Calculated properties

| Compound | Space group | System | Theory | Result |
|---|---|---|---|---|
| CrB-type ThRu | - | - | r2SCAN | magnetic moment 0.00 Bohr magnetons per atom |
| Ga2Si2O7 | C2/c | (100) surface | r2SCAN | surface energy γ 0.87 J m⁻² |
| PbFCl-type lanthanum fluoroselenide | P4/nmm | - | r2SCAN | magnetic moment 0.00 Bohr magnetons per atom |
| dolomite-type SrSn(BO3)2 | - | - | r2SCAN | E_form -2.62 eV atom⁻¹ |